{"compound": "α-gallium nitride", "system": "Ca-for-Ga substitution paired with a Fe-for-Ga substitution (CaGa–FeGa), charge +1, spin 5/2, about Cs symmetry, nucleus: Ga with 4 N at 1.93 to 1.96 Å, 3.21 Å from the atom with the most spin, mean of 2 alike", "method": "r2SCAN on HSE06 geometries", "remark": "the ground state is unsure; the isotropic part lacks core polarization; in a test radical the isotropic part was over 25% off the all-electron value", "A_iso(⁶⁹Ga) [MHz]": 8.62, "⁶⁹Ga anisotropic hyperfine parameter b (A∥ = a + 2b) [MHz]": 1.27}